Computed values

Q: What does HSE06 give for Va_Mn^× in rhombohedral NaMnCl3 (R-3) (30 atoms per supercell) (remark: doubtful)?
A: The calculated widest gap near the Fermi level is 1.575 eV.

Q: What does MS-B86bl give for B_i^× in orthorhombic Y5Co2Cu (Fmmm) (32 atoms per supercell, pure elements as reference) (remark: doubtful: it includes the strain energy of another functional's geometry)?
A: The defect formation energy is 0.32 eV.

Task: estimate the PBEsol result for bcc Fe (Im-3m).
Answer: lattice constant a 2.787 Å
When it is measured, a = 2.866 Å (bcc, polycrystal, 298 K, high-purity vacuum-melted iron).

Q: What does r2SCAN give for Ba_La (20-fold site) in hexagonal LaCo4B (P6/mmm) (on 1 of 6 sublattice sites)?
A: The density of states within about 0.4 eV of the Fermi level is 0.791 states/eV per atom, the spin polarisation near the Fermi level is -55.11 %, the net spin moment of the cell is 25.39 μB and the largest spin moment on one atom is 1.949 μB.